Simulation summary

Q: What does LAK on r2SCAN geometries give for 3C-SiC:Ge (F-43m, [Ge] = 1.8×10²¹ cm⁻³, 3.7% of C sites) (regularly spaced neutral dopants, constrained to the pristine r2SCAN cell, no SO coupling) (remark: not checked against measurements; the valence band edge is ill-defined)?
A: The energy shift upon doping of the lowest component of the split valence band maximum is -0.302 eV, the weight of the lowest split VBM level in the spectral function is 62 %, the shift caused by doping in the second lowest of the levels split from the top of the valence band is 0.839 eV and the second-lowest-sublevel spectral weight of the split valence band edge E_v is 34 %.

Q: What does PBE0-D3(BJ)/SMD//B3LYP-D4 give for the aqueous cleavage of the B-O bond of B(OH)2-OPO(OH)2 (a cluster model of borophosphosilicate glass) by acid hydrolysis with H3O⁺ (microsolvated by 3 extra waters, 1 mol/L etchant, associative route) (remark: this method missed its lab check; probably too high, as the hydronium must stay beside the bond)?
A: The Δ‡G at 25 °C (greatest increase from the reactants or any preceding local minimum) is 39.7 kJ/mol and the per-bond log10 TST rate (rate in s⁻¹) for 1 M etchant at T = 25 °C is 5.8.

Task: estimate the ωB97M-V/SMD//B3LYP-D4 with 12 explicit outer waters result for the reaction [CeF3(H2O)3](aq) ⇌ [CeF3(OH)(H2O)2]⁻(aq) + H⁺(aq) (remark: this method missed its lab check; the method's mean absolute error on like measurements is 1.6 log units).
Answer: acidity constant pK_a at 25 °C 12.7 and ΔG° of reaction at 25 °C 72.6 kJ/mol

Q: What does GGA-PBEsol give for Lu-doped rocksalt Al0.67Sc0.33N with 8.33% of the cation sites substituted (σ = 0, single SQS configuration, Al28Sc16Lu4N48) (remark: not checked against measurements)?
A: The cell length a is 4.277 Å.

Task: estimate the r2SCAN-D4//ωB97X-D3(BJ) result for dissociative electron attachment to gas-phase Rh(CO)(NO) producing Rh(CO)⁻ and NO (remark: not checked against measurements).
Answer: 0 K thermochemical limit for the reaction 1.49 eV

Task: estimate the r2SCAN+rVV10 result for Au4 cluster on Ti(0001) (no reaction with the surface) (remark: this method missed its lab check; the slab's magnetism may be an artefact).
Answer: energy of the heaped or upright form less the flat-lying form 1.52 eV

Task: estimate the r2SCAN+rVV10 result for the reaction Hf(OiPr)4 → Hf(OiPr)3* + OiPr* (Hf(OiPr)4 = tetraisopropoxohafnium) at a full inhibitor layer of butanethiol (bound by BuSH → C4H9* + S* + ½ H2; 2.7 per nm²), less one molecule per cell, on clean W(110) (supercell area of 1.48 nm²) (remark: not checked against measurements; a higher saddle may lie on the way; an unconfirmed saddle; the inhibitors move aside, over an unknown barrier).
Answer: transition-state energy relative to the separated reactants -1.27 eV, surface reaction barrier starting from the adsorbed state 0.87 eV and transition-state energy difference between the inhibited and uninhibited surfaces (inhibited − uninhibited, each at its best site) 2.21 eV

Task: estimate the HSE06-D3(BJ)//r2SCAN+rVV10 result for the reaction O-H* + ZnCl2 → O-ZnCl* + HCl (first ligand exchange) on hydroxylated rutile-SnO2(110) carrying 4.7 terminal OH nm⁻² and 4.7 bridging OH nm⁻² (surface supercell of 1.29 nm²) (remark: r2SCAN+rVV10 missed its lab check on barriers; a higher saddle may lie on the way; sensitive to the slab's thickness).
Answer: barrier height referenced to the adsorbed state 1.24 eV, transition-state energy relative to the separated reactants -0.46 eV, reverse barrier from the adsorbed products 0.22 eV and overall reaction barrier, maximum energy rise from any state to a subsequent state, including product desorption 1.53 eV

Task: estimate the r²SCAN result for a nickel substitutional (Ni_Si) in diamond cubic Si (Fd-3m) (net magnetization 1 μB (q = +1), 0 μB (q = 0)) (remark: the spin is unsure).
Answer: mass-weighted lattice relaxation ΔQ between the +1 and 0 charge states 2.02 amu^½ Å and largest atom displacement on changing charge state, +1/0 0.12 Å

Task: estimate the DFT-LDA result for Hf-substituted anatase TiO2 (1 Hf on Ti sites per 8 formula units) ((101) film at +2% biaxial strain, space group P1, the ideal anatase cell's axes, single domain at 0 K and fixed strain) (remark: the same calculation in r2SCAN+rVV10 missed its lab check; the cell is polar, so this may be a frozen ferroelectric's response).
Answer: average static permittivity ⟨ε_s⟩ 132, zero-frequency dielectric constant for E ⊥ film plane 45.0, static dielectric tensor component ε_aa 50.6, b-axis static k value 316 and c-axis static κ 27.8

Task: estimate the ωB97X-D3(BJ) result for gaseous CoO(OH) (name: hydroxooxocobalt).
Answer: zero-point energy 0.387 eV

Task: estimate the PBEsol ΔSCF on r2SCAN+rVV10 geometries result for a Ga atom (bonded to 3 C, and to 2 Ru and Al of the surface) of intact adsorbed GaMe3 on clean RuAl(110) surface (adsorbed at a surface density of 1.00 × 10¹⁴ per cm²) (remark: its lab check passed, but had no case like this; its calibration, in a metal, may not carry over; at best metastable, as a reacted form is lower).
Answer: BE(Ga 2p3/2) relative to the Fermi edge with single-line experimental calibration 1116.14 eV